First-principles data

| crystal | method | remark | thermochemical threshold at 0 K [eV] |
|---|---|---|---|
| gas-phase dissociative ionization e⁻ + GeH(vinyl) → GeH⁺ + C2H3 + 2 e⁻ | CCSD(T)//ωB97X-D3(BJ) | not checked against measurements | 10.93 |
| electron-impact fragmentation of TaCl₃I gas into the cation TaCl₂I⁺ and the atomic anion Cl⁻ | B2GP-PLYP-D3(BJ)//ωB97X-D3(BJ) | not checked against measurements | 8.21 |